First-principles data

With r2SCAN+rVV10, we obtain for Al(110) + 13.3 Cl/nm² (adsorbed on the bare surface) (surface area of 0.90 nm² per cell) (remark: a rebuilt layer, which a real surface needn't reach) a number of broken back bonds in the cell of 20.